Q: What does r2SCAN give for silver antimony diselenide (AgSbSe<sub>2</sub>) (space group P4/mmm) (+0.75% uniaxial strain along [110])?
A: The volume is 23.6 Å³/atom.

Task: estimate the LDA result for ditantalum pentoxide (Ta<sub>2</sub>O<sub>5</sub>) (space group Cmmm) (-0.8% biaxial strain in the (001) plane).
Answer: longest distance from O to its first shell of neighbours 2.161 Å and strain normal to the (001) plane 0.094 %

Task: estimate the PBE0 result for SnGeO4 (space group F-43m) (on the lattice of TiGeO4).
Answer: calculated smallest direct gap 5.178 eV

Task: estimate the MACE-MPA-0 (machine-learned potential) result for α-gallium sesquioxide (+0.8% biaxial strain in the (0001) plane).
Answer: energy relative to the unstrained cell 1.629 meV/atom and mean in-plane stress, positive in tension 3.242 GPa